Compound & Space group & Case & Functional & Emission width at 300 K (hole capture at charge -1) [eV] \\
\hline
Al7BN8 & Cm & Ru substituting for B, alloy with an ordered atomic arrangement & DD-RSH-CAM & 0.61 \\